Hg2STe [P-4m2], neutral Te-on-Hg antisite, under -0.5% of biaxial strain in the (001) plane, 32-atom cell by GGA-PBE => average outward movement of the atoms coordinating the defect site 0.044 angstrom, largest host-atom relaxation distance 0.385 angstrom
In2Ga2AlAs5 [Cm], neutral In-on-As antisite (site 2 of 5), 30-atom cell by GGA-PBEsol => average outward movement of the atoms coordinating the defect site 0.103 angstrom, largest host-atom relaxation distance 0.283 angstrom
Ga₃InSe₄ [P3m1, #156], neutral missing gallium atom (site 2 of 3), 32 atoms/cell by PBE+D3(BJ) => average outward movement of the atoms coordinating the defect site -0.577 angstrom, largest host-atom relaxation distance 1.157 angstrom
S₄WZr [P6̄m2, #187], neutral missing tungsten atom, 24 atoms/cell by PBE+D3(BJ) => average outward movement of the atoms coordinating the defect site 0.083 angstrom, largest host-atom relaxation distance 0.103 angstrom
CNTaTi [R3m, #160], neutral missing titanium atom, 28 atoms/cell by r²SCAN => average outward movement of the atoms coordinating the defect site 0.074 angstrom, largest host-atom relaxation distance 0.143 angstrom
SrAuSi3 [I4mm], neutral Si vacancy (5-fold site), under +0.75% of biaxial strain in the (001) plane (on the ordered crystal's own axes), 25-atom cell by GGA-PBEsol => average outward movement of the atoms coordinating the defect site -0.234 angstrom, largest host-atom relaxation distance 0.360 angstrom
Co₂CuS₄ [I4₁/amd, #141], neutral missing copper atom, 28 atoms/cell by GGA-PBE => average outward movement of the atoms coordinating the defect site 0.004 angstrom, largest host-atom relaxation distance 0.025 angstrom
C₂SiTa [R3m, #160], neutral antisite carbon on the silicon sublattice, 28 atoms/cell by r²SCAN => average outward movement of the atoms coordinating the defect site -0.246 angstrom, largest host-atom relaxation distance 0.355 angstrom
chalcopyrite AgInSe2 [I-42d], neutral In vacancy, 32-atom cell by r²SCAN => average outward movement of the atoms coordinating the defect site -0.161 angstrom, largest host-atom relaxation distance 0.238 angstrom
MoO₄W [P6̄m2, #187], neutral antisite molybdenum on the tungsten sublattice, 24 atoms/cell by PBE+D3(BJ) => average outward movement of the atoms coordinating the defect site 0.007 angstrom, largest host-atom relaxation distance 0.013 angstrom
GeN₈Si₅ [Pm, #6], neutral missing nitrogen atom (site 3 of 8), 28 atoms/cell by GGA-PBEsol => average outward movement of the atoms coordinating the defect site -0.135 angstrom, largest host-atom relaxation distance 0.373 angstrom
Co4GeSi3 [R3], neutral Co vacancy (next to 6 Co, 1 Ge and 6 Si), 32-atom cell by GGA-PBEsol => average outward movement of the atoms coordinating the defect site -0.030 angstrom, largest host-atom relaxation distance 0.114 angstrom
F₃Rh [R3̄c, #167], neutral missing fluorine atom, 32 atoms/cell by GGA-PBE => average outward movement of the atoms coordinating the defect site -0.035 angstrom, largest host-atom relaxation distance 0.083 angstrom
6R-CaGe₂, neutral missing calcium atom, 24 atoms/cell by r²SCAN => average outward movement of the atoms coordinating the defect site -0.023 angstrom, largest host-atom relaxation distance 0.086 angstrom
GaIn₃O₆ [R3, #146], neutral missing indium atom (site 2 of 3), 40 atoms/cell by GGA-PBE => average outward movement of the atoms coordinating the defect site 0.182 angstrom, largest host-atom relaxation distance 0.371 angstrom
Mo₃N₄W [P6̄m2, #187], neutral missing nitrogen atom (next to 6 Mo), 32 atoms/cell by GGA-PBEsol => average outward movement of the atoms coordinating the defect site -0.004 angstrom, largest host-atom relaxation distance 0.060 angstrom